Calculated properties

| Crystal | Case | Theory | Remark | Highest harmonic wavenumber of H [cm-1] | Bader charge of H [e] |
|---|---|---|---|---|---|
| O vacancy capturing one H in amorphous In-Sn-O (In:Sn = 5:1) | +1 charge state, H coordinated by three In (2.06, 2.13, 2.15 Å) and 2.56 Å from the closest O | r2SCAN | a learned potential made the glass; this method's wavenumbers just missed their lab check | 1108 | -0.51 |